Computed values

Q: What does PBE give for KCoO4 (I41/a) (remark: doubtful)?
A: The mean electron mass is 2.76 m_e.

Q: What does LDA give for In₂ScAlO₆ (Cm) (uniaxial [100] strain of -1%)?
A: The mean electron mass is 0.29 m_e.

Task: estimate the LDA result for Ca₂Bi₂Se₅ (P3̄m1).
Answer: mean electron mass 0.17 m_e

Task: estimate the PBE+D3(BJ) result for α-Li₃AlH₆ (uniaxial [0001] strain of +1%).
Answer: mean electron mass 0.65 m_e